Simulation summary

Vacancy-mediated migration of Ge in RuAl (#221) (starting from an Ge_Ru–V_Ru pair, whose minimum-energy arrangement puts Ge on the Al sublattice) was studied in PBEsol on r²SCAN geometries (remark: the same calculation in r2SCAN missed its lab check; an upper bound), where its activation energy of diffusion at a fixed vacancy concentration equals 1.79 eV.